## Sc2PSe [P4/mmm]
r²SCAN results
resistivity ρ at 300 K: 18.2 uOhm cm

## NbTiSi$_2$ [Pmn2$_1$, No. 31]
r²SCAN results
resistivity ρ at 300 K: 28.1 uOhm cm

## MgHfRuPt [F$\bar{4}$3m, No. 216]
r²SCAN results
remark: doubtful
resistivity ρ at 300 K: 10.6 uOhm cm

## Ta2TiMoP4 [Pmm2]
GGA-PBEsol results
remark: doubtful
resistivity ρ at 300 K: 33.9 uOhm cm

## Li$_2$B [R$\bar{3}$m, No. 166]
r²SCAN results
resistivity ρ at 300 K: 12.4 uOhm cm

## Zr3MoN4 [Pmm2]
r²SCAN results
resistivity ρ at 300 K: 58.4 uOhm cm

## BaZnIn3 [I4mm]
GGA-PBEsol results
resistivity ρ at 300 K: 18.0 uOhm cm

## ScHfC$_2$ [P6$_3$/mmc, No. 194]
GGA-PBEsol results
resistivity ρ at 300 K: 22.0 uOhm cm

## MgIrRhAl [F-43m]
GGA-PBEsol results
resistivity ρ at 300 K: 2.5 uOhm cm

## Lu$_2$SbTe [R3m, No. 160]
r²SCAN results
resistivity ρ at 300 K: 78.0 uOhm cm

## ZrPd$_2$Mg [P6$_3$/mmc, No. 194]
r²SCAN results
resistivity ρ at 300 K: 26.2 uOhm cm

## NbCu2 [P6/mmm]
r²SCAN results
resistivity ρ at 300 K: 10.4 uOhm cm

## TiIrRhIn [I-4m2]
GGA-PBEsol results
resistivity ρ at 300 K: 12.9 uOhm cm

## WZrSi$_2$ [P2$_1$/m, No. 11], cell parameters taken from WTiSi$_2$
GGA-PBEsol results
resistivity ρ at 300 K: 58.5 uOhm cm

## SrCaPtAu [F-43m]
GGA-PBEsol results
resistivity ρ at 300 K: 13.6 uOhm cm

## BaCu2Si [Pmmn]
r²SCAN results
resistivity ρ at 300 K: 28.9 uOhm cm